r²SCAN predicts that SmOF (Pnma) has a per-axis rms displacement of Sm atoms from equilibrium at 298 K of 0.070 Å, a per-axis rms displacement of O atoms from equilibrium at 298 K of 0.080 Å and a per-axis rms displacement of F atoms from equilibrium at 298 K of 0.114 Å.
r²SCAN+rVV10 predicts that ZrTiS4 (P2/m) has a per-axis rms displacement of Zr atoms from equilibrium at 298 K of 0.104 Å, a per-axis rms displacement of Ti atoms from equilibrium at 298 K of 0.124 Å and a per-axis rms displacement of S atoms from equilibrium at 298 K of 0.089 Å.
r²SCAN+rVV10 predicts that ordered Sr₀.₂Ca₀.₈Se (#12) has a per-axis rms displacement of Sr atoms from equilibrium at 298 K of 0.090 Å, a per-axis rms displacement of Ca atoms from equilibrium at 298 K of 0.096 Å and a per-axis rms displacement of Se atoms from equilibrium at 298 K of 0.090 Å.
r²SCAN+rVV10 gives tetragonal CsPb₂Cl₅ a per-axis rms displacement of Cs atoms from equilibrium at 298 K of 0.152 Å, a per-axis rms displacement of Pb atoms from equilibrium at 298 K of 0.148 Å and a per-axis rms displacement of Cl atoms from equilibrium at 298 K of 0.147 Å.
r²SCAN gives Na₆WP₄ (#186) a per-axis rms displacement of Na atoms from equilibrium at 298 K of 0.145 Å, a per-axis rms displacement of W atoms from equilibrium at 298 K of 0.090 Å and a per-axis rms displacement of P atoms from equilibrium at 298 K of 0.115 Å.
r²SCAN gives Ba₂HfO₂S₂ (#139) a per-axis rms displacement of Ba atoms from equilibrium at 298 K of 0.087 Å, a per-axis rms displacement of Hf atoms from equilibrium at 298 K of 0.075 Å, a per-axis rms displacement of O atoms from equilibrium at 298 K of 0.091 Å and a per-axis rms displacement of S atoms from equilibrium at 298 K of 0.085 Å.
r²SCAN gives VAsO₄ (#14) a per-axis rms displacement of V atoms from equilibrium at 298 K of 0.074 Å, a per-axis rms displacement of As atoms from equilibrium at 298 K of 0.069 Å and a per-axis rms displacement of O atoms from equilibrium at 298 K of 0.096 Å.
r²SCAN predicts that BaCeN₂ (#194) has a per-axis rms displacement of Ba atoms from equilibrium at 298 K of 0.088 Å, a per-axis rms displacement of Ce atoms from equilibrium at 298 K of 0.071 Å and a per-axis rms displacement of N atoms from equilibrium at 298 K of 0.106 Å.
r²SCAN predicts that BaGaSnH (P3m1) has a per-axis rms displacement of Ba atoms from equilibrium at 298 K of 0.105 Å, a per-axis rms displacement of Ga atoms from equilibrium at 298 K of 0.102 Å, a per-axis rms displacement of Sn atoms from equilibrium at 298 K of 0.097 Å and a per-axis rms displacement of H atoms from equilibrium at 298 K of 0.162 Å.
r²SCAN gives niobium dioxide (#2) a per-axis rms displacement of Nb atoms from equilibrium at 298 K of 0.065 Å and a per-axis rms displacement of O atoms from equilibrium at 298 K of 0.079 Å.
r²SCAN gives Hf2ON2 (I4/mmm) a per-axis rms displacement of Hf atoms from equilibrium at 298 K of 0.064 Å, a per-axis rms displacement of O atoms from equilibrium at 298 K of 0.120 Å and a per-axis rms displacement of N atoms from equilibrium at 298 K of 0.077 Å.
r²SCAN predicts that SrCuSF (#129) has a per-axis rms displacement of Sr atoms from equilibrium at 298 K of 0.087 Å, a per-axis rms displacement of Cu atoms from equilibrium at 298 K of 0.143 Å, a per-axis rms displacement of S atoms from equilibrium at 298 K of 0.094 Å and a per-axis rms displacement of F atoms from equilibrium at 298 K of 0.096 Å.
r²SCAN predicts that Li₂SeO₄·H₂O (#4) has a per-axis rms displacement of Li atoms from equilibrium at 298 K of 0.131 Å, a per-axis rms displacement of H atoms from equilibrium at 298 K of 0.232 Å, a per-axis rms displacement of Se atoms from equilibrium at 298 K of 0.103 Å and a per-axis rms displacement of O atoms from equilibrium at 298 K of 0.142 Å.
r²SCAN gives olivine Er₂ZnS₄ a per-axis rms displacement of Er atoms from equilibrium at 298 K of 0.093 Å, a per-axis rms displacement of Zn atoms from equilibrium at 298 K of 0.110 Å and a per-axis rms displacement of S atoms from equilibrium at 298 K of 0.095 Å.
r²SCAN predicts that Fe₃Ge₂ (#166) has a per-axis rms displacement of Fe atoms from equilibrium at 298 K of 0.070 Å and a per-axis rms displacement of Ge atoms from equilibrium at 298 K of 0.077 Å.
r²SCAN+rVV10 predicts that PrCoSi (#129) has a per-axis rms displacement of Pr atoms from equilibrium at 298 K of 0.077 Å, a per-axis rms displacement of Co atoms from equilibrium at 298 K of 0.076 Å and a per-axis rms displacement of Si atoms from equilibrium at 298 K of 0.079 Å.
r²SCAN+U predicts that Ba₂Ni₂ClF₇ (#11) has a per-axis rms displacement of Ba atoms from equilibrium at 298 K of 0.094 Å, a per-axis rms displacement of Ni atoms from equilibrium at 298 K of 0.083 Å, a per-axis rms displacement of Cl atoms from equilibrium at 298 K of 0.106 Å and a per-axis rms displacement of F atoms from equilibrium at 298 K of 0.116 Å.
r²SCAN predicts that Fe₃Ga₄ (#12) has a per-axis rms displacement of Fe atoms from equilibrium at 298 K of 0.073 Å and a per-axis rms displacement of Ga atoms from equilibrium at 298 K of 0.092 Å.
r²SCAN gives BiCu₃Se₄ (#31) a per-axis rms displacement of Bi atoms from equilibrium at 298 K of 0.139 Å, a per-axis rms displacement of Cu atoms from equilibrium at 298 K of 0.141 Å and a per-axis rms displacement of Se atoms from equilibrium at 298 K of 0.138 Å.
r²SCAN gives Ba₂RhTaO₆ (#194) a per-axis rms displacement of Ba atoms from equilibrium at 298 K of 0.081 Å, a per-axis rms displacement of Rh atoms from equilibrium at 298 K of 0.052 Å, a per-axis rms displacement of Ta atoms from equilibrium at 298 K of 0.052 Å and a per-axis rms displacement of O atoms from equilibrium at 298 K of 0.082 Å.
r²SCAN predicts that breathing pyrochlore CuGaCr₄S₈ has a per-axis rms displacement of Cu atoms from equilibrium at 298 K of 0.096 Å, a per-axis rms displacement of Ga atoms from equilibrium at 298 K of 0.078 Å, a per-axis rms displacement of Cr atoms from equilibrium at 298 K of 0.073 Å and a per-axis rms displacement of S atoms from equilibrium at 298 K of 0.076 Å.
r²SCAN predicts that Li₂BeCl₄ (#62) has a per-axis rms displacement of Li atoms from equilibrium at 298 K of 0.180 Å, a per-axis rms displacement of Be atoms from equilibrium at 298 K of 0.121 Å and a per-axis rms displacement of Cl atoms from equilibrium at 298 K of 0.127 Å.
r²SCAN+rVV10 predicts that CdInSbS (#160) has a per-axis rms displacement of Cd atoms from equilibrium at 298 K of 0.143 Å, a per-axis rms displacement of In atoms from equilibrium at 298 K of 0.133 Å, a per-axis rms displacement of Sb atoms from equilibrium at 298 K of 0.126 Å and a per-axis rms displacement of S atoms from equilibrium at 298 K of 0.122 Å.
r²SCAN predicts that MoSi2-type Ti₂Pd has a per-axis rms displacement of Ti atoms from equilibrium at 298 K of 0.069 Å and a per-axis rms displacement of Pd atoms from equilibrium at 298 K of 0.087 Å.